CoCuAl (space group I4mm), (100) surface, 5.7 Å film | r²SCAN | theoretical electronic band gap 0.00 eV
zinc-blende GaSb (space group F-43m), (110) surface, 6.5 Å film | PBEsol | work function 4.65 eV; vs lab value: work function 4.76 eV (single crystal, (110) face, p-type)
LiC (space group Immm), (010) surface plane, 16.9-Å-thick slab | PBEsol+D3 (remark: doubtful: it includes the strain energy of another functional's geometry) | γ_surf 1.17 J/m²
W₂S₃Se (space group C2/m), two-dimensional crystal, thickness of 2 layers | r2SCAN+D3(BJ)-ATM | energy of cleavage 0.34 J/m²
NaLiTaNbO6 (space group R3) | PBEsol | mean atomic volume 11.3 Å³/atom
Ir₂Cu (space group I4/mcm), (101) surface plane, 8.8-Å-thick slab | PBEsol | mean nearest-neighbour (NN) spacing 2.472 Å | slab thickness d between the centres of the outermost atoms 8.325 Å | closest atom–atom distance 2.397 Å
TiO₂ (anatase), (110) surface plane, 6.7-Å-thick slab | PBE | mean nearest-neighbour (NN) spacing 1.858 Å | slab thickness d between the centres of the outermost atoms 5.631 Å | closest atom–atom distance 1.795 Å
KNaI2 (space group R-3m), (11-20) surface, 9.4 Å film | HSE06 | theoretical direct gap Eg,dir 4.422 eV